Calculated properties

crystal; symmetry; system; theory; shortest N-Cu interatomic distance [Å]
copper; #225; substitutional-interstitial V-N pair (V on the Cu site), 108-site cell, d_pair = 1.76 Å, 4 host neighbors in common, CN(N–Cu) = 5; r2SCAN; 1.95